## half-Heusler HfIrSb, holes
HSE06 + SOC results
Seebeck coefficient at 300 K and a carrier concentration of 1e+18 cm⁻³: 479 μV/K
Seebeck coefficient at 300 K and a carrier concentration of 1e+19 cm⁻³: 285 μV/K
Seebeck coefficient at 300 K and a carrier concentration of 1e+20 cm⁻³: 117 μV/K
Seebeck coefficient at 300 K and a carrier concentration of 1e+21 cm⁻³: 38 μV/K

## TiP2O6F2 [P-3m1]
r2SCAN+rVV10 results
bulk modulus B: 23 GPa

## enargite-type Cu3SbS4, holes
r2SCAN + SOC results
remark: The undoped crystal's own electrons and holes change the coefficient by 10 μV/K or more up to 10²⁰ per cm³ at 300 K, up to 10²⁰ at 600 K and up to 10²¹ at 900 K, and the second set's often at heavier doping and lower temperature too. Those values, of which some even have their sign reversed, hang on the gap, and on giving electrons and holes the same relaxation time. r2SCAN usually makes a gap too narrow. HSE06 gives these bands a gap of 0.49 eV
Seebeck coefficient at 600 K and a carrier concentration of 1e+18 cm⁻³: -44 μV/K
Seebeck coefficient at 600 K and a carrier concentration of 1e+19 cm⁻³: -33 μV/K
Seebeck coefficient at 600 K and a carrier concentration of 1e+20 cm⁻³: 70 μV/K
Seebeck coefficient at 600 K and a carrier concentration of 1e+21 cm⁻³: 114 μV/K

## tetragonal Tm2Ge2O7, at 600 K
r2SCAN meta-GGA results
phonon frequency below which 50% of the heat is carried: 55 cm-1
phonon frequency below which 90% of the heat is carried: 104 cm-1

## Cu2CdGeTeSe3 [Cm], electrons
r2SCAN + SOC results
remark: The undoped crystal's own electrons and holes change the coefficient by 10 μV/K or more up to 10¹⁸ per cm³ at 600 K and up to 10¹⁹ at 900 K, and the second set's often at heavier doping and lower temperature too. Those values hang on the gap, and on giving electrons and holes the same relaxation time. r2SCAN usually makes a gap too narrow. HSE06 gives these bands a gap of 0.72 eV
Seebeck coefficient at 300 K and a carrier concentration of 1e+18 cm⁻³: -130 μV/K
Seebeck coefficient at 300 K and a carrier concentration of 1e+19 cm⁻³: -76 μV/K
Seebeck coefficient at 300 K and a carrier concentration of 1e+20 cm⁻³: -47 μV/K

## C4H5AgN2 [P21/c, no. 14], holes
HSE06 + SOC results
Seebeck coefficient at 900 K and a carrier concentration of 1e+18 cm⁻³: 778 μV/K
Seebeck coefficient at 900 K and a carrier concentration of 1e+19 cm⁻³: 580 μV/K
Seebeck coefficient at 900 K and a carrier concentration of 1e+20 cm⁻³: 381 μV/K
Seebeck coefficient at 900 K and a carrier concentration of 1e+21 cm⁻³: 178 μV/K

## CHKN2 [P212121, no. 19]
HSE06 hybrid DFT results
ε_inf: 2.50
index of refraction: 1.58
Δn: 0.021
below-bandgap Fresnel reflectance: 0.050
electronic polarisability: 5.52 Å³ per formula unit

## AgCu2TaS4 [P-42m, no. 111]
r2SCAN meta-GGA results
mean longitudinal optical phonon energy: 34 meV